{"compound": "monoclinic Gd₂O₃", "space_group": "C2/m", "method": "DFT (r2SCAN)", "specific isochoric heat capacity cv at T = 298 K [J/g·K]": 0.287}
{"compound": "La3Au3Sb4", "space_group": "I-43d", "method": "DFT (r2SCAN)", "remark": "signs depend on the cell's orientation", "SHG coefficient d14 [pm/V]": 28.3}
{"compound": "AgCrOF4", "space_group": "P-1", "system": "at 300 K", "method": "r2SCAN+U", "cubic force at classical thermal amplitudes (% of harmonic)": 20, "100 × τ_4ph⁻¹/τ_total⁻¹ for heat-carrying modes": 15, "coherence contribution to lattice thermal conductivity in percent": 14}
{"compound": "Nd₃FeO₆", "space_group": "Cmc2₁", "system": "at a temperature of 300 K", "method": "r2SCAN+U", "κL along a [W/(m·K)]": 4.1, "lattice thermal conductivity κl in the b direction [W/(m·K)]": 3.6, "κph ∥ c [W/(m·K)]": 5.5}